Computed values

Q: What does r²SCAN molecular dynamics give for the recoil ejection of O from the surface of fluorinated anatase TiO2(101), with 5.2 terminal F and 5.2 bridging F per nm² (11.64 eV primary knock-on atom O, 1.99 Å deeper than the outermost atom, 3 O–Ti bonds to the slab, directed along the normal toward vacuum, 1.16 nm² cell, 0 K, one simulation)?
A: The maximum attractive force on the departing O atom is 7.95 eV/Å, the upward shift of the oxygen atom where the force is largest is 1.42 Å, the ejection angle from the surface normal as the O clears the surface is 18 °, the parallel kinetic energy E∥ of O on clearing the surface is 0.02 eV, the kinetic energy of the substrate when O clears the surface is 1.18 eV and the largest slab-atom displacement at the moment the ejected O comes clear is 1.03 Å.

Q: What does HSE06 band edges on the r²SCAN+rVV10 line-up give for a wurtzite-structured Zn0.67Mg0.33O(0001) thin film with rhenium (0001) top and bottom electrodes shorted together (8 cation layers thick, ordered alloy with zigzag minority-cation chains, hcp Re strained to match the film, single domain) (remark: this method missed its lab check; an interface reacted; a band edge is near the Fermi level in r2SCAN+rVV10, so carriers may spill into the film)?
A: The Schottky barrier for electrons ΦBn (P away from the contact) is -0.01 eV, the electron Schottky barrier height with polarization pointing toward the interface is 0.88 eV, the φBp at the interface where P points from the electrode into the film is 3.45 eV and the p-type SBH (polarization into the interface) is 2.56 eV.